When the (103) surface of NbAs [I41md] is calculated with r2SCAN, the E$_{surf}$ is 1.96 J m-2.